Task: estimate the r²SCAN result for monoclinic GaHfO3 (P21/c) (spin-restricted).
Answer: atomic volume 12.3 Å3/atom

Task: estimate the r²SCAN+rVV10 result for tetragonal Mg2Sc2Te5 (P4/mmm).
Answer: atomic volume 28.2 Å3/atom

Task: estimate the r²SCAN+U result for trigonal Ni2In2O5 (P-3).
Answer: atomic volume 11.4 Å3/atom

Task: estimate the r²SCAN+U result for monoclinic Sr2YCoO5 (C2/m).
Answer: atomic volume 13.1 Å3/atom